Simulation summary

zinc blende GaP (F-43m, no. 216), Be(Ga) | r2SCAN meta-GGA | QTAIM charge of the Be atom with the defect in the -1 charge state 1.61 e
rhombohedral BaTiO3, Be(Ti) | r2SCAN meta-GGA (remark: this charge state isn't settled) | QTAIM charge of the Be atom with the defect in the +2 charge state 1.76 e | QTAIM charge of the Be atom with the defect in the +1 charge state 1.76 e | QTAIM charge of the Be atom with the defect in the -2 charge state 1.76 e